Simulation summary

trigonal Co2Al (space group P-3m1, trigonal) / DFT-LDA / D(E) averaged from about 0.2 eV below to about 0.2 eV above E_F 1.281 states/eV per atom / spin polarisation of the electronic states near the Fermi level -54.47 % / maximum spin magnetic moment on a single atom 1.573 Bohr magnetons
monoclinic GaScIn2N4 (space group Cm, monoclinic) / r2SCAN meta-GGA / effective mass of electrons 0.16 mₑ
K2TaNbO6 (space group R3m), -1.5% biaxial strain in the (0001) plane / r2SCAN meta-GGA / effective mass of electrons 0.48 mₑ
cubic RbO4Cl (space group F-43m, cubic), (001) plane strained biaxially by +2.4% / DFT-LDA / effective mass of electrons 0.57 mₑ
monoclinic AlGaO3 (space group C2/m, monoclinic), constrained to the ScGaO3 lattice / GGA-PBE / avg. NN distance r_NN 1.955 Å / mean Al-site bond distance (CN = 6) 2.075 Å
CoAl (space group Cm) / GGA-PBEsol / length of lattice vector a 8.847 Å / unit cell dimension b 2.702 Å / cell parameter along the c axis 6.185 Å / theoretical density 6.086 g/cc / avg. NN distance r_NN 2.422 Å / lattice parameter β (conventional cell) 108.0 ° [observed: CoAl (B2, Pm-3m): density 6.14 g/cm³ (from lattice parameters)]
TaWSSe3 (space group P3m1), -1% uniaxial strain along [11-20] / PBE+D3(BJ) / strain averaged over the two transverse directions 0.177 %
tetragonal ZnSnO2 (space group P4mm, tetragonal) / rev-vdW-DF2 / volume 17.3 Å3/atom